Computed values

Pt$_2$Au$_2$Cd (R$\bar{3}$m) / r2SCAN meta-GGA / rigidity modulus: 37 GPa / modulus of elasticity: 103 GPa
BaSrGe (Pnma) / r2SCAN meta-GGA / rigidity modulus: 16 GPa / modulus of elasticity: 41 GPa
RbHf$_2$N$_3$ (P$\bar{3}$m1) / r2SCAN meta-GGA / rigidity modulus: 85 GPa / modulus of elasticity: 212 GPa
Ti$_3$W$_3$Be$_4$Si$_2$ (Amm2) / r2SCAN meta-GGA / rigidity modulus: 136 GPa / modulus of elasticity: 332 GPa